Relaxed structures from a DFT study of Pt(MeCp)Me3 adsorbed on hydroxylated monoclinic HfO2(-111), with 2.3 terminal OH, 2.3 bridging OH and 2.3 H2O per nm²

They can include metastable forms and reference structures, such as a clean host or a free molecule. Learned potentials proposed many of the starting structures, and made any amorphous part.

A slab (C9H40Hf36O84Pt), relaxed in r2SCAN+rVV10 with the first 54 atoms held:
170
Lattice="11.8704 0 0 -4.9449 11.0328 0 0 0 32" pbc="T T F"
H 5.781 0.335 5.001
H 0.175 4.016 5.002
H 6.436 7.677 5
H 2.74 1.61 5.149
H 3.403 8.965 5.148
O 3.085 2.509 5.249
H 2.27 3.106 5.204
H 9.008 5.277 5.155
O -2.521 6.178 5.25
H 8.532 6.772 5.204
O 3.746 9.864 5.249
H 2.93 10.46 5.204
O 6.57 0.337 5.549
O 7.226 7.679 5.548
O 0.965 4.016 5.55
H 7.351 2.435 5.778
H 1.745 6.111 5.779
H -3.86 9.795 5.774
O 7.866 3.129 6.224
O 2.26 6.805 6.224
O -3.345 10.486 6.223
O 10.631 0.476 6.784
O 5.026 4.154 6.785
O -0.58 7.831 6.784
O 4.208 0.469 6.934
O -1.397 4.146 6.936
O 4.867 7.824 6.936
Hf 9.511 2.274 7.338
Hf 3.906 5.952 7.338
Hf -1.699 9.63 7.337
Hf 3.778 2.548 7.42
Hf -1.828 6.225 7.42
Hf 4.438 9.903 7.42
O 8.237 0.675 7.487
O 2.632 4.353 7.487
O -2.974 8.031 7.483
Hf 6.253 0.118 7.598
O 1.75 1.951 7.561
Hf 0.649 3.796 7.598
O 8.016 5.628 7.565
Hf 6.913 7.473 7.598
O 2.41 9.307 7.561
Hf 0.501 0.396 7.899
Hf 6.766 4.074 7.9
Hf 1.161 7.751 7.899
O 5.815 2.093 8.199
O 0.21 5.771 8.199
O 6.476 9.449 8.198
O -0.583 2.231 8.48
O 5.682 5.909 8.48
O 0.077 9.586 8.479
O 8.479 3.11 8.806
O 2.873 6.789 8.806
O -2.731 10.466 8.805
O 3.738 2.849 9.459
O -1.866 6.527 9.461
O 4.4 10.202 9.459
O 6.619 0.16 9.838
O 1.014 3.84 9.84
O 7.279 7.519 9.84
O 0.205 0.291 10.022
O 6.469 3.973 10.023
O 0.865 7.647 10.022
Hf 5.461 1.995 10.36
Hf -0.144 5.673 10.36
Hf 6.124 9.348 10.358
O 4.206 0.413 10.604
Hf -0.263 2.292 10.616
O -1.399 4.093 10.605
Hf 5.999 5.975 10.63
O 4.865 7.769 10.601
Hf 0.394 9.647 10.616
O 9.648 1.683 10.813
Hf 8.508 3.487 10.807
O 4.043 5.36 10.819
Hf 2.908 7.161 10.812
O -1.565 9.039 10.811
Hf -2.701 10.838 10.81
Hf 8.393 0.104 11.035
Hf 2.789 3.776 11.039
Hf -2.818 7.459 11.041
O 1.774 1.802 11.394
O 8.035 5.487 11.393
O 2.432 9.158 11.394
O 7.232 1.941 11.566
O 1.63 5.617 11.576
O -3.98 9.29 11.578
O 4.511 2.92 11.941
O -1.089 6.612 11.941
O 5.174 10.272 11.94
O -0.244 2.644 12.625
O 6.012 6.336 12.649
O 0.411 9.995 12.632
O 8.836 3.541 12.936
O -2.369 10.892 12.943
O 3.239 7.222 12.957
O 8.034 0.01 13.175
O 2.433 3.671 13.185
O -3.169 7.357 13.194
Hf 1.484 1.7 13.52
Hf 7.75 5.374 13.514
Hf 2.144 9.059 13.512
O 0.237 0.141 13.829
Hf 7.595 1.97 13.801
O 6.498 3.814 13.846
Hf 1.994 5.638 13.8
Hf -3.611 9.323 13.812
O 5.611 1.408 13.915
O 0.003 5.09 13.882
O 0.908 7.494 13.889
Hf 4.471 3.222 13.976
Hf -1.13 6.899 13.974
O 6.276 8.768 13.972
Hf 5.134 10.593 13.962
Hf -1.269 3.503 14.09
Hf -0.609 10.853 14.102
Hf 4.99 7.173 14.151
O 9.638 1.624 14.473
O 4.032 5.288 14.482
O -1.565 8.971 14.49
O 3.222 1.62 14.636
O 9.493 5.3 14.632
O 3.878 9.019 14.609
O 0.382 2.651 15.193
O 6.701 6.285 15.177
O 1.059 10.008 15.206
H 0.899 3.358 15.624
H 1.568 10.72 15.633
H 7.212 6.958 15.651
O 1.632 5.304 15.831
O 7.275 1.739 15.852
O -3.903 9.187 15.88
O 5.854 10.7 16.147
H 11.098 0.588 16.203
H 5.971 2.668 16.204
O 5.145 3.247 16.16
H 0.36 6.262 16.18
O -0.442 6.881 16.165
H 6.698 10.145 16.192
H 5.454 4.155 16.287
H -0.077 7.772 16.268
H 8.06 1.729 16.407
H 2.408 5.36 16.398
H -3.093 9.212 16.398
H 5.345 8.352 16.511
H 2.657 8.161 16.661
C 4.788 7.672 17.14
C 3.361 7.607 17.265
H 7.183 5.793 17.766
H 3.665 10.74 17.764
H 7.392 7.501 18.133
C 5.359 6.835 18.158
C 3.051 6.74 18.341
C 6.814 6.612 18.391
H 2.06 6.47 18.674
H 2.25 10.394 18.806
C 3.339 10.466 18.77
C 4.29 6.271 18.894
H 6.259 10.162 19.021
Pt 4.157 8.626 19.165
H 7.012 6.357 19.432
H 8.62 0.188 19.481
H 4.395 5.588 19.725
C 5.784 9.663 19.868
H 6.48 8.949 20.315
H 5.508 10.405 20.615
H 2.446 8.35 21.118
C 3.419 8.843 21.071
H 3.298 9.893 21.335
H 4.103 8.373 21.779

A slab (C9H40Hf36O84Pt), relaxed in r2SCAN+rVV10 with the first 54 atoms held:
170
Lattice="11.8704 0 0 -4.9449 11.0328 0 0 0 32" pbc="T T F"
H 5.781 0.335 5.001
H 0.175 4.016 5.002
H 6.436 7.677 5
H 2.74 1.61 5.149
H 3.403 8.965 5.148
O 3.085 2.509 5.249
H 2.27 3.106 5.204
H 9.008 5.277 5.155
O -2.521 6.178 5.25
H 8.532 6.772 5.204
O 3.746 9.864 5.249
H 2.93 10.46 5.204
O 6.57 0.337 5.549
O 7.226 7.679 5.548
O 0.965 4.016 5.55
H 7.351 2.435 5.778
H 1.745 6.111 5.779
H -3.86 9.795 5.774
O 7.866 3.129 6.224
O 2.26 6.805 6.224
O -3.345 10.486 6.223
O 10.631 0.476 6.784
O 5.026 4.154 6.785
O -0.58 7.831 6.784
O 4.208 0.469 6.934
O -1.397 4.146 6.936
O 4.867 7.824 6.936
Hf 9.511 2.274 7.338
Hf 3.906 5.952 7.338
Hf -1.699 9.63 7.337
Hf 3.778 2.548 7.42
Hf -1.828 6.225 7.42
Hf 4.438 9.903 7.42
O 8.237 0.675 7.487
O 2.632 4.353 7.487
O -2.974 8.031 7.483
Hf 6.253 0.118 7.598
O 1.75 1.951 7.561
Hf 0.649 3.796 7.598
O 8.016 5.628 7.565
Hf 6.913 7.473 7.598
O 2.41 9.307 7.561
Hf 0.501 0.396 7.899
Hf 6.766 4.074 7.9
Hf 1.161 7.751 7.899
O 5.815 2.093 8.199
O 0.21 5.771 8.199
O 6.476 9.449 8.198
O -0.583 2.231 8.48
O 5.682 5.909 8.48
O 0.077 9.586 8.479
O 8.479 3.11 8.806
O 2.873 6.789 8.806
O -2.731 10.466 8.805
O 3.738 2.844 9.459
O -1.868 6.525 9.459
O 4.399 10.202 9.46
O 6.617 0.163 9.84
O 1.013 3.837 9.838
O 7.279 7.517 9.84
O 0.206 0.291 10.021
O 6.47 3.968 10.021
O 0.863 7.65 10.023
Hf 5.463 1.992 10.358
Hf -0.144 5.672 10.36
Hf 6.122 9.35 10.36
O 4.206 0.413 10.607
Hf -0.266 2.291 10.616
O -1.399 4.09 10.607
Hf 6.001 5.969 10.617
O 4.867 7.77 10.609
Hf 0.393 9.651 10.632
O 9.645 1.683 10.809
Hf 8.509 3.483 10.811
O 4.04 5.361 10.807
Hf 2.903 7.164 10.807
O -1.564 9.036 10.815
Hf -2.697 10.837 10.812
Hf 8.392 0.103 11.04
Hf 2.787 3.782 11.034
Hf -2.817 7.453 11.039
O 1.771 1.801 11.395
O 8.038 5.478 11.396
O 2.43 9.164 11.392
O 7.229 1.935 11.579
O 1.626 5.619 11.567
O -3.975 9.293 11.575
O 4.517 2.926 11.938
O -1.092 6.601 11.941
O 5.179 10.29 11.939
O -0.254 2.633 12.632
O 6.016 6.308 12.628
O 0.401 9.998 12.651
O 8.835 3.534 12.944
O 3.229 7.214 12.937
O -2.367 10.895 12.958
O 8.043 0 13.189
O 2.428 3.687 13.172
O -3.174 7.346 13.184
Hf 1.48 1.701 13.514
Hf 7.747 5.374 13.525
Hf 2.143 9.05 13.516
Hf 7.595 1.962 13.811
Hf 1.987 5.644 13.799
Hf -3.611 9.313 13.798
O 0.246 0.136 13.89
O 5.608 1.409 13.947
O 6.505 3.813 13.86
O 0.002 5.083 13.906
O 0.896 7.487 13.866
O 6.268 8.764 13.876
Hf 4.471 3.234 13.962
Hf -1.136 6.897 13.975
Hf 5.135 10.573 13.973
Hf -1.274 3.495 14.1
Hf 4.995 7.177 14.091
Hf -0.618 10.849 14.154
O 9.639 1.616 14.494
O 4.029 5.3 14.483
O -1.573 8.958 14.482
O 3.217 1.665 14.604
O 9.485 5.295 14.637
O 3.891 8.975 14.629
O 0.399 2.663 15.204
O 6.651 6.336 15.194
O 1.119 9.983 15.168
H 0.904 3.395 15.606
H 7.167 7.051 15.614
H 1.632 10.676 15.617
O -3.973 8.97 15.828
O 7.277 1.75 15.873
O 1.659 5.374 15.85
H 6.002 2.721 16.199
O 5.167 3.289 16.163
H 5.48 4.201 16.244
H 0.358 6.32 16.205
O -0.469 6.897 16.169
H 6.627 9.933 16.177
O 5.829 10.557 16.164
H 11.149 0.411 16.259
H -0.165 7.806 16.304
H 8.077 1.759 16.406
H 2.456 5.37 16.389
H -3.196 9.039 16.394
H 4.742 0.849 16.524
H 2.124 1.236 16.923
C 4.078 0.175 17.051
C 2.704 0.421 17.331
H 0.517 9.62 17.832
C -0.472 10.055 17.817
C -2.694 10.465 18.247
C -1.595 9.583 18.534
H -3.701 10.352 18.619
H 6.227 1.765 18.812
H -2.047 7.521 18.828
H 3.598 3.299 18.896
Pt 3.886 0.742 19.298
C -1.65 8.368 19.395
H 2.117 2.633 19.643
C 3.208 2.643 19.677
H -0.657 8.091 19.749
C 5.754 1.471 19.752
H 6.343 0.688 20.232
H -2.296 8.524 20.26
H 5.7 2.335 20.413
H 3.533 3.003 20.652
C 3.704 0.426 21.317
H -0.84 10.468 21.54
H 2.648 0.466 21.588
H 4.25 1.169 21.897
